First-principles data

r2SCAN meta-GGA run on ZnHgSTe (Pmm2, #25) finished: V/N = 26.9 Å³/atom
PBE+U run on gamma-sodium ferrite finished: heat of formation = -1.82 eV/atom [experiment: Na2Fe2O4 (phase not stated): formation enthalpy -1330.5 kJ/mol (298 K)]
rev-vdW-DF2 run on MgSnO3 (R3m), +1% biaxial strain in the (0001) plane finished: lowest zone-center optical phonon frequency (negative if imaginary) = 39.88 cm^-1
DFT (PBEsol) run on Nb2W3 (Fmmm, #69), (001)-plane biaxial strain: -1.5% finished: unit cell dimension a = 3.142 Å, unit-cell parameter b = 4.435 Å, unit cell dimension c = 23.02 Å, D_calc = 15.27 g cm⁻³, mean NN distance = 2.718 Å, shortest W–X distance (X in the first shell) = 2.718 Å
DFT (PBE) run on hcp technetium finished: D_calc = 11.29 g cm⁻³, mean NN distance = 2.713 Å, unit cell dimension a = 2.750 Å, unit cell dimension c = 4.400 Å, closest interatomic contact involving technetium = 2.713 Å [experiment: density 11.4 g/cm³ (298 K, from structural data), a = 2.738, c = 4.394 Å (hcp, A3, 293 K)]
MACE-MPA-0 (machine-learned potential) run on Au2InSn2Sb (P-4m2, #115) finished: V/N = 26.1 Å³/atom
rev-vdW-DF2 run on Ti (Fm-3m) finished: bulk elastic modulus = 113 GPa [experiment: Ti (hcp, P63/mmc): bulk modulus 110 GPa]
MACE-MPA-0 (machine-learned potential) run on CdMnO2 (R-3m, #166), (0001)-plane biaxial strain: +0.75% (remark: not the ground state) finished: E(ε) − E(0) = 1.152 meV per atom, average in-plane stress (σ_xx + σ_yy)/2 (tensile > 0) = 1.917 GPa